## bare TiN(100), reaction [C2H3O2]* + MoCp2H2 → H* + [C2H3O2]MoH(C5H5)2* (MoCp2H2 = bis(cyclopentadienyl)dihydridomolybdenum) at a full inhibitor layer of acetic acid (bound by AcOH → C2H3O2* + ½ H2; 5.6 per nm²), 1.78 nm² cell
r²SCAN+rVV10 results
remark: an unconfirmed saddle
transition-state Bader charge of the reacting Ti atom: 1.92 e
transition-state Bader charge of the reacting O atom: -1.27 e
transition-state Bader charge of the reacting Mo atom: 1.47 e
transition-state Bader charge of the reacting H atom: -0.45 e

## rutile-structured TiO<sub>2</sub> with Ti-site Te substitution (2 in 8 f.u.), one quasi-random cell, stress-free, space group Cm
r²SCAN+rVV10 results
remark: not checked against measurements
relative contribution of O orbitals to the VB edge: 0.61
relative contribution of Te orbitals to the VB edge: 0.22
relative contribution of Ti orbitals to the VB edge: 0.17
fractional contribution of titanium to the conduction band edge: 0.96

## GeCl + Br channel of gas-phase GeClBr dissociation
PBE0-D3(BJ)//ωB97X-D3(BJ) results
remark: not checked against measurements
BDE at 0 K: 3.50 eV

## interstitial Ca in a-SiOₓ with stoichiometry parameter x = 1.5, mean over cells' lowest sites
HSE06 on r²SCAN geometries results
remark: not checked against measurements; the glass is a bond-switching model; charge or spin leaves the guest in some cells
ε(+/0) − E<sub>v</sub>: 2.26 eV

## amorphous In-Ga-Zn-O (In:Ga:Zn = 3:1:2), Ga atom (bonded to 4 O at 1.80 to 1.86 Å), defect-free, quenched sample 3
LAK on r²SCAN geometries results
remark: such values missed their lab check; a learned potential made the glass
quadrupole interaction constant C_Q of the ⁷¹Ga nucleus: -10.9 MHz

## gaseous WO(OMe)2, name: dimethoxooxotungsten
ωB97M-V//ωB97X-D3(BJ) results
remark: not checked against measurements; spin-contaminated
E(neutral) − E(anion) at the anion's equilibrium geometry: 1.15 eV

## amorphous In-Ga-Zn oxide (In:Ga:Zn = 1:3:2), Ga atom (bonded to 4 O; 1.73 Å from the defect) at an O vacancy (charge +2; the missing O was bonded to 3 Ga; nearest metals Ga at 1.7 Å, Ga at 1.9 Å, Zn at 3.1 Å, Zn at 3.3 Å and Ga at 3.4 Å)
r²SCAN results
remark: not checked against measurements; a learned potential made the glass; includes a lasting rearrangement of the glass; without the cell's charged background, about 0.2 eV higher per unit of positive charge; with the core hole its sign may differ
initial-state Ga 1s core-level binding energy shift relative to the Ga average in the defect-free film: 0.45 eV
initial-state Ga 1s core-level binding energy shift relative to the same atom in the defect-free structure: 0.61 eV

## OH-terminated amorphous Al<sub>2</sub>O<sub>3</sub> (7.2 OH nm⁻²), C atom (bonded to 2 H and 2 F) of intact adsorbed CH2F2, coverage 0.90 per nm²
HSE06 ΔSCF on r²SCAN+rVV10 geometries results
remark: its lab check passed, but had no case like this; one small patch, and a learned potential made the glass; the surface is metastable, as it has a lower form; less sure, as electrons probably drifted into a level that the hole pulls down
C 1s XPS binding energy referred to the vacuum level of the surface before adsorption and calibrated to a single measured peak: 295.96 eV

## TS for inward diffusion of P at Al-terminated Al<sub>3</sub>Ta(110), 1.4 P atoms/nm², between its most stable site on the surface and that 2.15 to 5 Å deep
rev-vdW-DF2 results
remark: the saddle leads to a state with a displaced host atom
P vibrational frequency (lower of two transverse modes, frozen lattice): 244 1/cm
larger of the two phosphorus normal-mode frequencies transverse to the reaction path with the host immobilized: 409 1/cm

## a-SiO<sub>2</sub> (4.1 OH/nm²), band of the Hf-Cl stretch of Cl bonded to Hf (mixed with the torsion of OH bonded to Si; one mode per cell) at the reacting site after the step O-H* + HfCl4 → O-HfCl3* + HCl, 1.5 nm² cell
rev-vdW-DF2 results
remark: not checked against measurements; one small patch, and a learned potential made the glass; the product may have lower forms
infrared intensity per cell for polarization perpendicular to the surface: 19 km/mol

## perovskite SrTiO3 with 1 Zr for Ti in 4 formula units, (001) film at +2% biaxial strain, space group P1, pseudocubic axes a ≤ b, single domain at 0 K and fixed strain
LDA results
remark: the same calculation in r2SCAN+rVV10 missed its lab check; for one orientation of the dopants; the cell is polar, so this may be a frozen ferroelectric's response; omits the quantum motion that keeps real SrTiO3 non-polar
smallest principal component of the static permittivity tensor: 52.8
principal static dielectric constant ε<sub>2</sub> (ε<sub>1</sub> ≤ ε<sub>2</sub> ≤ ε<sub>3</sub>): 64.1
largest principal component of the total (electronic + ionic) static dielectric tensor: 85.8

## amorphous In-Ga-Zn-O (In:Ga:Zn = 1:1:4), O atom (bonded to 1 In and 2 Zn at 1.90 to 2.10 Å), defect-free, quenched sample 1
r²SCAN results
remark: such values missed their lab check; a learned potential made the glass
¹⁷O quadrupole coupling C_Q (eQV_zz/h): 3.58 MHz
EFG asymmetry parameter η: 0.29